Computed values

Calculations on a gain peak (mostly the O-H stretch of weakly hydrogen-bonded OH bonded to Si; the higher in wavenumber of 2 such) in the infrared difference spectrum (after less before, reacting groups only, field normal to the surface, 20 cm-1 line width) of the step Ta-O-H* + HfCl4 → Ta-O-HfCl3* + HCl (earlier: TaCl5 binds at O-H and loses Cl as HCl, then H2O replaces the grafted group's Cl with OH, releasing HCl (four times)) on (101) surface of α-cristobalite SiO2 with 4.9 Q³ silanols/nm² (cell area 1.6 nm²) with r2SCAN+rVV10 (remark: not checked against measurements; the product may have lower forms) yield an infrared intensity gained (per cell, as that of one line of the same height) of 77 km/mol.
Calculations on the bound vacancy–iodine pair in cubic Al (space group #225) (iodine with 12 Al in its first coordination shell) with r2SCAN yield a vibrational energy ħω of I in the fixed host (lowest of three modes) of 13 meV, a vibrational energy ħω of I in the fixed host (middle of three modes) of 13 meV and a vibrational energy ħω of I in the fixed host (highest of three modes) of 13 meV.
Calculations on an extra Au atom in fluorosilicate glass (SiOF) with 7% F (charge 0, mean over cells) with r2SCAN+rVV10 on r2SCAN geometries (remark: not checked against measurements; the glass is a bond-switching model) yield a barrier to migrate 10 Å from its lowest site of 0.73 eV.
Calculations on an O atom (bonded to 1 H at 1.00 Å and 2 Ga at 1.89 to 1.95 Å; bonded to the added H; 3.3 Å into the amorphous InGaZnO4 from the interface) at interstitial H (charge +1; 4.0 Å into the amorphous InGaZnO4 from the interface) in a stack of HfO2 on InGaZnO4 (both amorphous) with r2SCAN ΔSCF on HSE06 geometries (remark: atoms' shifts narrowly missed their lab check; one small model of the interface) yield a core-level O 1s binding-energy shift (relative to the mean line inside the amorphous InGaZnO4 without the defect) of 1.49 eV.
With ωB97M-V/SMD//B3LYP-D4, we obtain for P–O bond cleavage in PO(OH)2-OPO(OH)2 (a cluster model of phosphosilicate glass) by H3PO4 in aqueous solution (microsolvated by 3 extra waters, 1 mol/L etchant, associative route) (remark: this method missed its lab check) a gas-phase electronic part of the Gibbs energy barrier at 25 °C of 107.3 kJ/mol, a continuum solvation part of the Gibbs energy barrier at 25 °C of -18.6 kJ/mol, a zero-point part of the Gibbs energy barrier at 25 °C of 9.1 kJ/mol, a thermal enthalpy part of the Gibbs energy barrier at 25 °C of -3.2 kJ/mol and an entropic (-TΔS) part of the Gibbs energy barrier at 25 °C of 8.0 kJ/mol.
Calculations on one impact of a neutral 50 eV Ar atom on clean Ru(0001) (θ_i = 0°, aim point 0.1 Å off the centre of the largest gap between the top atoms, impact parameters 1.46 Å and 1.58 Å to two Ru atoms at the top, T = 0 K) with r2SCAN molecular dynamics (remark: not checked against measurements; one trajectory, not a mean) yield a number of the slab's bonds left broken of 0.00.
With RPBE-D3//r2SCAN+rVV10, we obtain for dicobalt hexacarbonyl tert-butylacetylene adsorbed on bare β-Si3N4(0001) (associative (non-dissociative) adsorption at 0.67 nm⁻²) (remark: not checked against measurements; partly dissociated, with a bond stretched by over 18%; the surface is metastable, as it has a lower form; at best metastable, as a reacted form is lower in r2SCAN+rVV10; a bond of the surface opens) an adsorption energy (negative if bound) of -5.92 eV.
Calculations on a K-for-Mo substitution in 2H-MoSe2 with r2SCAN+rVV10 with HSE06 band edges (remark: not converged with the cell's size; a charge may not be stable) yield a transition level above valence band (+1/0) of 0.15 eV and a transition level below conduction band (+1/0) of 1.25 eV.
With HSE06 on r2SCAN geometries, we obtain for P on As's site at the Ga core of the perfect 60° dislocation in cubic GaAs (space group #216) (Burgers vector 1/2⟨110⟩, line along ⟨110⟩, glide plane (111), core structure: glide set, with a 5/7 ring and a single period, one defect per 16.0 Å of line) (remark: the same calculation in r2SCAN missed its lab check in Si) a binding energy to the dislocation (positive if they attract, charge 0) of 0.13 eV.
Calculations on Li on a lattice site in cubic diamond (C) (spin-polarized, total moment 2 μB at charge state +1 and 3 μB at charge state 0) with DD-r2SCAN + one-dimensional multiphonon theory with HSE06 coupling (remark: the spin is unsure; other routes probably dominate; depends on where the coupling is taken; such values missed their lab check badly, and real capture can be far faster) yield a direct multiphonon capture cross-section at 300 K (hole capture at charge 0) of 1.3e-24 cm².
Calculations on an extra C atom in amorphous Ir45Ta55 (in one cell, at the highest saddle of the easiest endless path, with nearby atoms Ta 2.05, Ir 2.06, Ta 2.08, Ta 2.16 Å away, without zero-point energy) with RPBE on rescaled r2SCAN geometries (remark: not checked against measurements; for H in metallic glasses such barriers are mostly above the measured ones; a learned potential made the glass) yield an activation energy of permeation (per atom, from diamond) of 1.44 eV and an activation energy of diffusion of 3.13 eV.
With G0W0@ωB97X-D3(BJ)//ωB97X-D3(BJ), we obtain for gaseous RuCl2 (name: ruthenium dichloride) (remark: not checked against measurements) a binding energy of occupied level 7 (counted from the highest, with levels of like energy grouped) of 12.1 eV, a binding energy of occupied level 8 (counted from the highest, with levels of like energy grouped) of 12.5 eV, a binding energy of occupied level 9 (counted from the highest, with levels of like energy grouped) of 12.9 eV, a binding energy of occupied level 10 (counted from the highest, with levels of like energy grouped) of 13.9 eV, a binding energy of occupied level 11 (counted from the highest, with levels of like energy grouped) of 14.1 eV and a binding energy of occupied level 12 (counted from the highest, with levels of like energy grouped) of 15.1 eV.
Calculations on a silicon vacancy close to the Si(001)/Si3N4 interface (on the Si side, 3.8 Å from interface 1, site with 4 Si nearest neighbors, Fermi level at the Si valence band maximum, Si reservoir) with HSE06 (remark: one site in one model; the defect moves or rebonds away from this site; includes a wider rearrangement of the stack; its rebonding leaves an atom further out short of a bond; not converged with the cell's size; not checked against measurements) yield a formation energy (charge -1) of 3.71 eV.
With HSE06-D3(BJ)//r2SCAN+rVV10, we obtain for the reaction O-Sn(iPr)(NMe2)2* + H2O → O-Sn(iPr)(NMe2)(OH)* + HNMe2 (co-reactant's ligand exchange; following O-H* + Sn(iPr)(NMe2)3 → O-Sn(iPr)(NMe2)2* + HNMe2; the grafted Sn is bonded to one O of the surface) on hydroxylated rutile SnO2(110) with 4.7 terminal OH and 4.7 bridging OH per nm² (1.29 nm² surface cell) (remark: r2SCAN+rVV10 missed its lab check on barriers; a lower path may exist; sensitive to the slab's thickness) an activation barrier (from the adsorbed state) of 0.52 eV and a transition-state energy (relative to the separated reactants) of -0.13 eV.
With DD-PBE0 on HSE06 geometries, we obtain for a C-for-O substitution paired with a Sn-for-Hf substitution in monoclinic HfO2 (charge -1, spin 1/2, on the O site with 4 Hf at a mean 2.20 Å, about C1 symmetry, nucleus: Hf with 6 O at 2.03 to 2.28 Å and 1 C at 2.24 Å, 2.24 Å from the atom with the most spin) (remark: this charge is never the stable one) a net spin on the atom (in its Voronoi cell) of 0.034 electrons.
With HSE06, we obtain for V_O with added H near the a-La2O3/a-SiO2 interface (in the amorphous SiO2, 0.3 Å away from interface 1) (remark: one site in one model; not checked against measurements) a passivation reaction energy (negative if exothermic) exchanging atoms with H2 molecules (Fermi level at mid-gap of amorphous La2O3) of -1.36 eV.